Simulation summary

Compound	Case	Method	Remark	Result
Ti(NH)Br3 adsorbed on TiN(100) exposing both N and Ti atoms	-	rev-vdW-DF2	-	net Bader charge on the adsorbate -1.02 e; work function change on adsorption (one adsorbate per 1.07 nm²) 1.18 eV; highest harmonic wavenumber of the adsorbate 3403 cm-1
amorphous InZnO_x (In/Zn = 1/1)	O atom (bonded to 2 In and 3 Zn; 3.11 Å from the defect) at an O vacancy holding one H (charge +1; as H on metal; the missing O was bonded to 3 In and 1 Zn; nearest metals In at 2.0 Å, In at 2.3 Å, In at 2.5 Å, Zn at 2.6 Å and Zn at 2.6 Å)	HSE06 on r²SCAN geometries	such values missed their lab check; a learned potential made the glass	quadrupole coupling C_Q of ¹⁷O 0.76 MHz
θ-CuAl2(001) slab with Al termination and a CN adsorbate layer	1.46 nm² cell	r²SCAN+rVV10//rev-vdW-DF2	not checked against measurements; the surface itself rearranges; at best metastable in rev-vdW-DF2; lies above a mixture of thinner and denser layers in rev-vdW-DF2; may be far too high, as forms that rebuild the surface were set aside	mean formation energy per adsorbate (11.6 per nm², against CH4(g), NH3(g) and H2(g)) 2.94 eV
an isolated pair of neutral P and Te atoms	lowest electronic state found, relative to the separate atoms	scalar-relativistic CCSD(T)	not checked against measurements	interaction energy (0.45 Å apart) 1938.2 eV; interaction energy (0.5 Å apart) 1447.3 eV; interaction energy (0.6 Å apart) 862.8 eV; interaction energy (0.7 Å apart) 522.0 eV; interaction energy (0.8 Å apart) 319.8 eV; interaction energy (0.9 Å apart) 203.7 eV